Simulation summary

At the PBE level, the Lu₂Si₃N₄O₃ (100) surface (P-42₁m) (film thickness 11.4 Å) shows an E_vac − E_VBM of 4.73 eV.